Sn_4 cluster on the clean GaAs(110) surface, unreacted on the surface by PBEsol (remark: the same calculation in r2SCAN+rVV10 missed its lab check; the flat form isn't level) => energy difference between heaped or upright and flat-lying structures (former minus latter) 0.04 eV
single Au adatom on β-Si3N4(10-10) with 4.5 NH2 and 4.5 NH per nm², unreacted on the surface by PBEsol (remark: the same calculation in r2SCAN+rVV10 missed its lab check; may include a change of the surface itself) => binding energy relative to the free atom (positive = bound) 1.22 eV
amorphous LaAlO3, reaction La-O + HCl → La-Cl + H-O of one molecule with one La-O bond, at one 2.28 Å bond picked for a low transition state, with the attacked La bonded to 6 O, and the leaving O to 3 La at angles of 103° and 114° to the bond by r2SCAN on r2SCAN+rVV10 geometries (remark: the same calculation in r2SCAN+rVV10 missed its lab check on reaction energies; a learned potential made the glass; other bonds change too; the search is unsure in glasses with a metal; the molecule falls apart with no barrier; the attacked bond doesn't fully break) => reaction energy ΔE referenced to the isolated molecule and the bare glass, negative if favorable -0.93 eV
cubic BN (F-43m) with Be on 3.12% of the B sites (2.7×10²¹ cm⁻³), periodic array of neutral dopants, at the undoped r2SCAN lattice by r2SCAN (remark: the same calculation in HSE06 missed its lab check) => relative change in the optical effective mass due to spin-orbit coupling for the undoped host at the same hole density in the rigid-band approximation 1 %
gas-phase ion-pair formation e⁻ + SnCl3(SMe) → SnCl2(SMe)⁺ + Cl⁻ + e⁻ by CCSD(T)//ωB97X-D3(BJ) (remark: not checked against measurements) => thermodynamic threshold energy at 0 K 7.92 eV
amorphous multicomponent oxide with In, Ga and Zn cations in a mole ratio of 1:4:1, O atom (bonded to 2 Ga and 1 Zn; to 2 Ga and 2 Zn without the defect; 3.04 Å from the defect) at an O vacancy holding one H (charge -1; as H on metal; the missing O was bonded to 1 In, 1 Ga and 1 Zn; nearest metals Zn at 2.2 Å, Ga at 2.2 Å, In at 2.5 Å, Ga at 2.8 Å and Zn at 3.1 Å) by r2SCAN (remark: such values missed their lab check; a learned potential made the glass; it may ionize in a larger cell; metals trap two of the electrons, and in HSE06 such forms are almost never as stable as charge +1) => ¹⁷O NMR quadrupolar coupling parameter C_Q 5.53 MHz, electric-field-gradient (EFG) asymmetry η 0.07
monoclinic HfO2(001) after amination, with bridge-bonded NH2 at 3.8 nm⁻² and bridge-bonded OH at 3.8 nm⁻², C atom (in C7H5CoO2; bonded to O and Co, and to N of the surface) of reacted CoCp(CO)2 (turned into C7H7CoNO2 (with NH2 from the slab, on Hf)), coverage = 0.95/nm2 by PBEsol ΔSCF on r2SCAN+rVV10 geometries (remark: its lab check passed, but had no case like this; the surface is metastable, as it has a lower form; other products may be lower; less sure, as electrons probably drifted into a level that the hole pulls down) => C 1s binding energy (referenced to the vacuum level of the adsorbate-free surface, calibrated to one measured line) 291.55 eV
CHNH on Al-terminated Ni2Al3(10-11) by rev-vdW-DF2 => net Bader charge of the adsorbate -2.23 e, adsorption-induced work function change at a coverage of one adsorbate per 1.21 nm² -0.24 eV, upper end of the adsorbate's harmonic vibrational spectrum 3358 cm⁻¹
polar orthorhombic (Pca21) Hf0.5Zr0.5O2 with Al on 6.25% of the cation sites and compensating vacancies on 1.56% of the O sites, film orientation (001), biaxial strain +1%, one Hf15Zr15Al2O63 SQS, switching path: uniform, via Pbcm, oxygen through the cation planes by HSE06 on r2SCAN+rVV10 geometries (remark: not checked against measurements) => energy barrier to polarisation reversal, ΔEb 188.9 meV per formula unit
monoclinic-phase ZrO2 (P21/c) with 3.12% of anion sites occupied by Se, fully relaxed Zr32O62Se2 supercell by LDA (remark: not checked against measurements) => pseudocubic lattice parameter, shortest axis 5.109 Å, intermediate edge length of the pseudocubic cell 5.198 Å, longest cell edge in the pseudocubic setting 5.250 Å
cubic OsAl [#221], Au_Al by r2SCAN => net Bader charge of gold -0.45 e, μ(Au) 0 μB, V_rel 4.9 Å³, minimum Au-Os distance 2.63 Å, minimum Au-Al distance 3.01 Å
a-GaZnO (Ga:Zn = 1:1), Ga atom (with a share of the trapped electrons; neighbours O at 1.94, 1.94 and 1.96 Å; nearest metal Zn at 2.41 Å; 3.87 Å from the defect) at interstitial H (charge -1; as a hydroxyl; nearest metals Zn at 2.4 Å, Ga at 2.5 Å, Ga at 2.6 Å, Zn at 2.6 Å and Ga at 2.9 Å) by HSE06 on r2SCAN geometries (remark: such values missed their lab check; a learned potential made the glass; metals trap two of the electrons) => ⁷¹Ga QCC (C_Q) -26.5 MHz, electric-field-gradient (EFG) asymmetry η 0.70
zinc blende SiC, Cl_C, defect charge +2, spin moment 1 μB, 1×10²⁰ defects per cm³, phonon-electron scattering not included by HSE06 (partly with r2SCAN force constants) + T-matrix and Boltzmann transport (remark: the same calculation in r2SCAN missed its lab check on dopants that give free carriers; leaves out scattering by the defect's spin or reorientation; from a small supercell, whose images affect the defect strongly) => mean inverse phonon lifetime at 2 THz from the defect mass difference alone 0.048 ns⁻¹, mean inverse phonon lifetime at 3 THz from the defect mass difference alone 0.27 ns⁻¹, mean inverse phonon lifetime at 4 THz from the defect mass difference alone 1.0 ns⁻¹, mean inverse phonon lifetime at 6 THz from the defect mass difference alone 8.7 ns⁻¹, mean inverse phonon lifetime at 8 THz from the defect mass difference alone 44 ns⁻¹, mean inverse phonon lifetime at 12 THz from the defect mass difference alone 22 ns⁻¹
bare W(110), surface W atom (bonded to 10 W, and to N and Ta of the adsorbate; 0.2 Å above the adsorbate-free surface's top heavy atom) beside the adsorbed product of the step Ta(NMe2)5 → Ta(NMe2)4* + NMe2*, coverage 0.88 per nm² by r2SCAN on r2SCAN+rVV10 geometries (remark: the product may have lower forms) => net Bader charge of the tungsten atom in the ground state 0.16 e, final-state Bader charge of W, including the core-hole charge -0.45 e
nitrogen interstitial close to the SiO2/Si3N4 interface, host a-Si3N4, depth from interface 1: 5.9 Å, bonded neighbors: 3 Si at q = +1, 3 Si at q = -1 by HSE06 (remark: one site in one model) => net spin polarization N↑ − N↓ in charge state -1 0.00 μB, shortest bond length of the N atom, to Si, charge state -1 1.660 Å, IAO charge on the nitrogen atom (q = -1) -1.13 e
amorphous In-Ga oxide (In:Ga = 1:2), In atom (bonded to 5 O at 2.10 to 2.26 Å), defect-free, quenched sample 8 by r2SCAN (remark: such values missed their lab check, which had only other elements; a learned potential made the glass) => C_Q(¹¹⁵In) 151 MHz, electric-field-gradient (EFG) asymmetry η 0.84